Computed values

Calculations on an O atom (bonded to 2 Ga and 1 Zn; to 1 In, 2 Ga and 1 Zn without the defect; 3.92 Å from the defect) at an O vacancy holding one H (charge -1; as H on metal; the missing O was bonded to 2 In and 1 Zn; nearest metals Zn at 1.7 Å, In at 1.7 Å, In at 2.3 Å, Zn at 3.2 Å and In at 3.3 Å) in amorphous InGaZnO4 of low density (5.53 g/cm³) with r2SCAN (remark: such values missed their lab check; a learned potential made the glass; metals trap two of the electrons, and in HSE06 such forms are almost never as stable as charge +1; the sign means little, as η is near 1) yield a NQCC C_Q for ¹⁷O of 2.63 MHz and an electric-field-gradient (EFG) asymmetry η of 0.94.